BaOsO5 (P4), no spin | r2SCAN+rVV10 | cell volume per atom 15 Å3/atom
orthorhombic CaCu<sub>2</sub> (Imma) | r2SCAN | enthalpy of formation -0.1 eV/atom
germanium-doped AlSb with a dopant concentration of 10^20.7 cm⁻³, grown at 900 °C and anion share 0 | HSE (33% exact exchange) defect energies in mass action (remark: in holes, at the solubility limit) | log10 of the doping limit in cm⁻³ 19.94
triclinic Lu<sub>2</sub>HgS<sub>4</sub>(001) (P-1) | r2SCAN+rVV10 | specific surface energy 0.2 J m-2
hexagonal LiTm<sub>2</sub>AsS<sub>2</sub> (P6<sub>3</sub>/mmc) | HSE06 | cell volume per atom 21 Å3/atom
PbCl2 (P-3m1) | HSE06+D3 | calculated smallest direct band-gap energy E<sub>g</sub>,dir 4.05 eV | D<sub>calc</sub> 5.09 g/cm³ | energy relative to competing phases 91 meV atom⁻¹ [experiment: PbCl2 (cotunnite, Pnma): density 5.906 g/cm³ (X-ray); PbCl2 (orthorhombic, Pnma): band gap 4.88 eV (298 K)]
Ba3Y4O9 (R3) | r2SCAN | elastic shear modulus 50 GPa | elastic modulus 129 GPa
trigonal TiTeS (P3m1) | r2SCAN+D4 | cell volume per atom 24 Å3/atom